{"compound": "hexagonal ruthenium metal", "space_group": "P6₃/mmc", "system": "open step edge parallel to [1-100] between (0001) terraces, unreconstructed, one layer high", "method": "LDA on rescaled PBEsol geometries", "remark": "the same calculation in r2SCAN+rVV10 missed its lab check", "step formation energy per length (extrapolated to an isolated step from terraces 4.0 to 9.4 Å wide) [meV/Å]": 271.4}
{"compound": "a free-standing (101) film of 4 cation layers cut from rutile (P42/mnm) SnO2", "system": "bare", "method": "one-shot HSE06 on r2SCAN+rVV10 orbitals and geometries", "remark": "not checked against measurements; a one-shot gap may be too wide; the k-mesh can miss a band edge", "electron affinity (mean of both faces) [eV]": 6.07, "theoretical band gap (counting any surface states) [eV]": 2.3}
{"compound": "rocksalt magnesia", "system": "As atom occupying an O lattice site (As(O)), neutral, 1 unpaired electron, 1e20 defects/cm³", "method": "r2SCAN + T-matrix and Boltzmann transport", "remark": "this method missed its lab check; leaves out scattering by the defect's spin or reorientation", "reduction of the lattice thermal conductivity at 300 K [%]": 39, "added thermal resistivity at 300 K [m K/kW]": 12}
{"compound": "corundum (aluminum oxide)", "system": "C atom occupying an O lattice site (C(O)), charge +3, spin 1/2, about C1 symmetry, nucleus: Al with 5 O at 1.85 to 1.97 Å and 1 C at 2.18 Å, 2.18 Å from the atom with the most spin", "method": "HSE06", "quadrupole coupling eQVzz/h of ²⁷Al [MHz]": 5.20, "field-gradient asymmetry η": 0.15, "net spin on the atom (in its Voronoi cell) [electrons]": 0.030, "net s spin on the atom (in its PAW sphere) [electrons]": 0.002, "net p spin on the atom (in its PAW sphere) [electrons]": 0.009, "net d spin on the atom (in its PAW sphere) [electrons]": 0.008}
{"compound": "amorphous oxide with a metal composition of In:Ga:Zn = 2:3:1", "system": "Ga atom (bonded to 4 O; 3.71 Å from the defect) at interstitial H (charge -1; as H on metal; nearest metals Ga at 1.8 Å, In at 2.0 Å, Ga at 2.8 Å, Ga at 3.0 Å and Ga at 3.2 Å)", "method": "LAK on r2SCAN geometries", "remark": "such values missed their lab check; a learned potential made the glass; usually not the lowest form at this charge", "quadrupole coupling C_Q of ⁷¹Ga [MHz]": 13.4}
{"compound": "bond scission of adsorbed HCHO that gives CH₂* and O* on molybdenum (110)", "method": "harmonic transition-state theory on optB88-vdW//rev-vdW-DF2", "remark": "the same calculation in rev-vdW-DF2 missed its lab check on barriers", "log10 of the forward rate constant in s⁻¹ (200 °C)": 9.5, "log10 of the forward rate constant in s⁻¹ (300 °C)": 10.1, "log10 of the forward rate constant in s⁻¹ (400 °C)": 10.6, "log10 of the backward rate constant in s⁻¹ (300 °C, per site at unit coverages)": -4.9, "log10 of the reaction probability per collision from the gas (300 °C)": 0.0}
{"compound": "rock salt AlN with Si on 6.25% of the cation sites and compensating vacancies on 2.08% of the cation sites", "system": "stress-free, one quasi-random Al44Si3N48 cell", "method": "HSE06 on r2SCAN+rVV10 geometries", "remark": "this method missed its lab check", "theoretical band gap (counting any defect levels) [eV]": 5.5}
{"compound": "amorphous oxide with a metal composition of In:Ga:Zn = 4:1:1", "system": "O atom (bonded to 2 In and 1 Ga; 3.31 Å from the defect) at interstitial H (charge -1; as H on metal; nearest metals In at 1.9 Å, In at 2.1 Å, In at 2.9 Å, In at 3.0 Å and Zn at 3.4 Å)", "method": "r2SCAN", "remark": "not checked against measurements; a learned potential made the glass; usually not the lowest form at this charge; without the cell's charged background, about 0.2 eV higher per unit of positive charge; with the core hole its sign may differ", "initial-state O 1s binding-energy shift (relative to its element's mean in the defect-free film) [eV]": -0.20, "initial-state O 1s binding-energy shift (relative to the same atom without the defect) [eV]": -0.01}
{"compound": "gaseous CH3OCH2CH2", "method": "ωB97M-V//ωB97X-D3(BJ)", "remark": "not checked against measurements", "adiabatic ionization energy (the cation is rearranged) [eV]": 5.89}
{"compound": "gaseous ZrH3(SH)", "system": "name: trihydrido(sulfanyl)zirconium", "method": "binary-encounter-Bethe (BEB) theory on Hartree-Fock orbitals with an ωB97M-V threshold", "remark": "not checked against measurements; Hartree-Fock's electronic state may differ from DFT's", "total electron-impact ionization cross section at 100 eV [Å²]": 9.11, "total electron-impact ionization cross section at 200 eV [Å²]": 6.89, "total electron-impact ionization cross section at 500 eV [Å²]": 3.91, "total electron-impact ionization cross section at 1000 eV [Å²]": 2.34}
{"compound": "orthorhombic nickel digermanide", "space_group": "Cmce", "system": "r2SCAN structure, axes c < b < a", "method": "PBEsol + Boltzmann transport with a constant relaxation time", "remark": "the same calculation in r2SCAN missed its lab check on Hall coefficients for a constant mean free path", "ordinary weak-field Hall coefficient at 295 K (negative if electron-like) (field along a) [×10⁻¹⁰ m³/C]": 3.52, "ordinary weak-field Hall coefficient at 295 K (negative if electron-like) (field along b) [×10⁻¹⁰ m³/C]": -1.08, "ordinary weak-field Hall coefficient at 295 K (negative if electron-like) (field along c) [×10⁻¹⁰ m³/C]": -1.32, "ordinary weak-field Hall coefficient at 295 K (negative if electron-like) (averaged over directions) [×10⁻¹⁰ m³/C]": 0.371}
{"compound": "amorphous InGaZnO4 (cooled at 3 K/ps)", "system": "O atom (bonded to 1 In, 1 Ga and 2 Zn; 3.11 Å from the defect) at interstitial H (charge +1; as a hydroxyl; nearest metals In at 2.6 Å, Zn at 2.6 Å, In at 2.6 Å, Ga at 2.7 Å and Zn at 2.9 Å)", "method": "HSE06 on r2SCAN geometries", "remark": "such values missed their lab check; a learned potential made the glass; includes a lasting rearrangement of the glass", "quadrupole coupling C_Q of ¹⁷O [MHz]": 2.15}
{"compound": "interstitial C at the metastable form of the coincidence interface of Si-terminated NiSi2(111) with N-terminated TiN(111)", "system": "one solute atom per 0.88 nm², matched at 7:12 surface cells, rotated by 10.9°, TiN strained by -2.8% and -2.8%", "method": "r2SCAN", "remark": "this method missed its lab check; an idealized interface, with no sites tried inside the TiN; the clean interface may be only metastable; the conductor would break within itself first; the fracture surfaces are metastable", "Rice-Wang change in the work of separation per solute atom (negative if embrittling) (solute on the NiSi2 fracture surface) [eV]": 0.25, "change in the work of separation per area (solute on the NiSi2 fracture surface) [J/m²]": 0.05}
{"compound": "gaseous Mo(MeCp)(CO)2", "system": "name: dicarbonyl(methylcyclopentadienyl)molybdenum", "method": "B2GP-PLYP-D3(BJ)//ωB97X-D3(BJ)", "remark": "this method's mean absolute error is over its lab check's limit; a ground state's spin is unsure", "adiabatic ionization energy [eV]": 6.93}
{"compound": "gas-phase reaction NbF3 → NbF2 + F", "method": "a collision-limit estimate on r2SCAN-D4//PBE0-D3(BJ) with Lindemann falloff", "remark": "not checked against measurements; a ground state's spin is unsure", "log10 of an upper bound on the rate constant in s⁻¹ (300 °C, in 100 Pa of N2)": -36.5}
{"compound": "lutetium-doped Ga₀.₇₅Sc₀.₂₅N, hexagonal BN-like polymorph with planarity enforced, 16.7% cation-site doping", "system": "stress-free, one quasi-random Ga28Sc12Lu8N48 cell", "method": "r2SCAN", "remark": "not checked against measurements", "energy relative to the wurtzite phase [meV per formula unit]": 165.0}
{"compound": "heavily boron-doped germanium (Fd-3m, 3.12% of sites substituted, 1.4×10²¹ cm⁻³)", "system": "periodic array of neutral dopants, at the undoped r2SCAN lattice, no spin-orbit coupling, conduction band edge taken at L", "method": "HSE06 on r2SCAN geometries", "remark": "not checked against measurements", "energy of the conduction valley at Γ relative to the band edge (undoped host) [eV]": -0.047, "change on doping in the energy of the conduction valley at Γ relative to the band edge [eV]": -0.007, "energy of the conduction valley at 0.81 of the way from Γ to X relative to the band edge (undoped host) [eV]": 0.323, "change on doping in the energy of the conduction valley at 0.81 of the way from Γ to X relative to the band edge [eV]": 0.024}
{"compound": "added hydrogen atom in amorphous Ti₆₀Ni₄₀", "system": "in one cell, at the most stable site, with nearby atoms Ti 1.85, Ti 1.87, Ti 1.89, Ti 1.89 Å away", "method": "r2SCAN", "remark": "a learned potential made the glass", "Bader charge of H [e]": -0.86, "rough partial volume of H [Å³]": 1.6, "change in the cell's magnetic moment on adding H [μB]": -0.92, "largest displacement of a host atom (one of Ti) [Å]": 0.09}
{"compound": "0°-aligned heterobilayer with a WSe₂ bottom layer, a MoSe₂ top layer and the stacking sequence AbA CaC", "system": "sites lettered from the bottom, anions in capitals, strained to a common lattice, doped by two symmetric gates, carriers at 300 K, atoms held fixed", "method": "LDA", "remark": "not checked against measurements", "share of the carriers on layer 1 from the bottom with 3×10¹³ holes per cm²": 0.58, "share of the carriers on layer 2 from the bottom with 3×10¹³ holes per cm²": 0.42, "share of the carriers on layer 1 from the bottom with 1×10¹³ holes per cm²": 0.58, "share of the carriers on layer 2 from the bottom with 1×10¹³ holes per cm²": 0.42, "share of the carriers on layer 1 from the bottom with 0.3×10¹³ holes per cm²": 0.58, "share of the carriers on layer 2 from the bottom with 0.3×10¹³ holes per cm²": 0.42}
{"compound": "the reaction SiHI3* → SiI3* + H* on Si-terminated TaSi2(10-12)", "method": "rev-vdW-DF2", "remark": "not checked against measurements", "reaction energy (each species adsorbed separately) [eV]": -1.21}
{"compound": "gas-phase ion-pair formation e⁻ + InF3(NHMe2) → InF2(NHMe2)⁺ + F⁻ + e⁻", "method": "ωB97M-V//ωB97X-D3(BJ)", "remark": "not checked against measurements", "thermochemical threshold energy at 0 K [eV]": 8.72}
{"compound": "wurtzite gallium(III) nitride", "system": "O atom occupying a N lattice site (O(N)), charge +1, no free-carrier scattering, 1e20 defects/cm³, averaged over directions", "method": "HSE06 (partly with r2SCAN force constants) + T-matrix and Boltzmann transport", "remark": "the same calculation in r2SCAN missed its lab check on dopants that give free carriers; the defect's scattering is probably a little low", "lattice thermal conductivity at 200 K [W/(m K)]": 319, "lattice thermal conductivity at 400 K [W/(m K)]": 141, "lattice thermal conductivity at 600 K [W/(m K)]": 91.7}
{"compound": "oxygen-transfer redox reaction MoO₂Br₂(g) + CO(g) → MoOBr₂(g) + CO₂(g)", "method": "transition-state theory with Eckart tunneling on CCSD(T)//ωB97X-D3(BJ)", "remark": "the same calculation in ωB97M-V missed its lab check on rates; needs a change of spin, so may be far slower; its basis overbinds saddles with such heavy atoms, so the barrier is probably too low", "log10 of the rate constant in cm³ molecule⁻¹ s⁻¹ (100 °C, singlet path, high-pressure limit)": -33.0, "log10 of the rate constant in cm³ molecule⁻¹ s⁻¹ (200 °C, singlet path, high-pressure limit)": -28.9, "log10 of the rate constant in cm³ molecule⁻¹ s⁻¹ (300 °C, singlet path, high-pressure limit)": -26.2, "log10 of the rate constant in cm³ molecule⁻¹ s⁻¹ (400 °C, singlet path, high-pressure limit)": -24.3}
{"compound": "GaN (wurtzite), Sb content 8.33% of cation sites", "system": "stress-free, one quasi-random Ga44Sb4N48 cell", "method": "PBEsol", "remark": "not checked against measurements; the gap is narrow, which makes responses unsure", "electromechanical coupling kt² [%]": 0.0}
{"compound": "hydrolysis of the Ge–Si bond in the SiGe cluster model GeF₃-SiH₃ by H2O in aqueous solution", "system": "3 further explicit waters, in pure water, associative path", "method": "r2SCAN-D4/SMD//B3LYP-D4", "remark": "this method missed its lab check", "Gibbs energy of the reactant complex relative to the separated reactants (25 °C) [kJ/mol]": 11.5, "Gibbs energy of the intermediate relative to the separated reactants (adduct, 25 °C) [kJ/mol]": 3.8, "Gibbs energy of the second transition state relative to the separated reactants (Ge-Si breaks and 2 H transfers, 25 °C) [kJ/mol]": 157.5, "Gibbs energy of the product complex relative to the separated reactants (25 °C) [kJ/mol]": -13.3}
{"compound": "substitutional defect Ga_W in an unsupported 2H-WSe₂ sheet one monolayer thick", "method": "HSE06", "remark": "such sites, shapes and spins missed their lab check", "net spin moment (charge -2) [μB]": 1, "distance from the Ga atom to its nearest neighbour, Se (charge -2) [Å]": 2.51, "Bader charge of the Ga atom (charge -2) [e]": 1.18}
{"compound": "near-interfacial H_i defect in an a-HfO₂/a-In₃GaZn₂O₈ stack", "system": "3.6 Å into the amorphous In3GaZn2O8 from interface 2, bonded to 1 O at charge +1, bonded to 1 Ga + 1 In at charge -1", "method": "TASK", "remark": "one site in one model; shallow levels aren't counted", "stable charge across the gap of amorphous In3GaZn2O8 [e]": 1}
{"compound": "bare α-Fe2O3(01-12)", "system": "reaction Fe* + TiCl4(g) → [1 Ti in Fe's place, with 1 Cl adsorbed]* + FeCl3(g) at a top Fe atom (originally bonded to 5 O), 1.35 nm² cell", "method": "HSE06-D3(BJ)//r2SCAN+rVV10", "remark": "not checked against measurements", "reaction energy of the conversion [eV]": -1.23}
{"compound": "a single Mo adatom on W(110) with Si in a quarter of its top layer", "method": "transition-state theory on r2SCAN+rVV10", "remark": "not checked against measurements; the added element's arrangement is assumed; the prefactor is assumed, and may be tenfold off", "rate per path of exchange with a surface atom (25 °C) [s⁻¹]": 72, "rate per path of exchange with a surface atom (100 °C) [s⁻¹]": 11000, "rate per path of exchange with a surface atom (250 °C) [s⁻¹]": 3.2e+06, "rate per path of exchange with a surface atom (400 °C) [s⁻¹]": 7.5e+07}
{"compound": "polar o-Hf₀.₂₅Zr₀.₇₅O₂ with 6.25% of the cations replaced by Ge", "system": "stress-free, one quasi-random Zr23Hf7Ge2O64 cell, single domain, axis 1 the long one and 3 along the polarization as counted from fluorite", "method": "HSE06", "remark": "not checked against measurements", "piezoelectric constant e33 [C/m²]": -1.80, "piezoelectric constant e31 [C/m²]": -2.84, "piezoelectric constant e32 [C/m²]": -1.85, "piezoelectric constant e15 [C/m²]": -0.57, "piezoelectric constant e24 [C/m²]": 0.86}
{"compound": "e + AlH₂(C2H3) → AlH₂ + C₂H₃⁻ (dissociative attachment, gas phase)", "method": "PBE0-D3(BJ)//ωB97X-D3(BJ)", "remark": "not checked against measurements", "thermochemical threshold energy at 0 K [eV]": 3.20}
{"compound": "reaction Al(CH3)2(Cp)* → Al(CH3)2* + (Cp)* on Al-terminated Al3Ta(110)", "method": "RPBE//rev-vdW-DF2", "remark": "the barrier may be far too high, as the path may not begin at the reactant's lowest pose", "activation barrier from the adsorbed reactant [eV]": 0.32, "energy of the transition state relative to the gas-phase reactant [eV]": 0.15}